crystal  space group  case  theory  remark  surface energy [J/m2]
LuAlO3  Pnma  (100) surface  r²SCAN  -  1.8
Ba2Mg15Al2  R-3m  (02-21) surface  r²SCAN  -  0.8
MgCdS2 (112)  #115  -  r²SCAN  -  0.6
Ba2BiInS5 (010)  #36  -  r²SCAN  -  0.5
V5AlC2 (001)  #71  -  r²SCAN  -  2.4
Ag3AuCd (20-3)  #8  -  r²SCAN  -  1.0
Pt3Sn2  Cmcm  (130) surface  r²SCAN  -  1.1
Mg16PS15 (100)  #42  -  r²SCAN  -  0.8
Dy3SiS2 (103)  #71  -  r²SCAN  -  0.8
Cr3Si-type triniobium aluminide (310)  -  -  r²SCAN+rVV10  -  2.5
Co3PbSn5 (010)  #12  -  r²SCAN  -  0.9
NaAsS2 (010)  #14  -  r²SCAN  -  0.1
La6Zn2O10(O2)  Cm  (110) surface  r²SCAN  -  1.0
La5Al2 (110)  #15  -  r²SCAN  -  0.9
Lu12Y11MoO26(O2)11  Cm  (10-1) surface  r²SCAN  may be polar  1.1
VSiO3 (110)  #15  -  r²SCAN  -  1.3
BaGe7N10 (001)  #7  -  r²SCAN  may be polar  1.8
HgRh2S4 (111)  #227  -  r²SCAN  -  0.9
Th5AsS4  Immm  (105) surface  GGA-PBEsol  -  1.0
Hf6Al7  R-3m  (01-12) surface  r²SCAN  -  2.0
LiSi2N3  Cmc21  (010) surface  r²SCAN  -  2.1
BaHgSe2 (110)  #26  -  r²SCAN+rVV10  -  0.6
ZnIn2SnO6 (111)  #73  -  r²SCAN  -  1.0
CaFe2I8 (100)  #12  -  r²SCAN  -  0.0
Sr2TeS (110)  #123  -  r²SCAN+rVV10  -  0.4
AuCu3-type LuPt3 (211)  -  -  r²SCAN  -  2.1
Sb2AsSe2 (20-1)  #12  -  r²SCAN+rVV10  -  0.3
La2Al2Sn (210)  #127  -  r²SCAN  -  0.9
MnIn3Al8Sb12  P1  (1-32) surface  r²SCAN+rVV10  -  0.7
Chevrel-phase Mo3Se4 (10-11)  -  -  RPBE  -  0.1
CsCl-type HfCo (110)  -  -  r²SCAN  -  2.2
MgW2O6 (210)  #31  -  r²SCAN+U+rVV10  -  1.1